First-principles data

PBE+D3 run on ZnSnCSe (space group I212121) finished: lowest optical phonon frequency at Γ (imaginary shown as negative) = 74.48 1/cm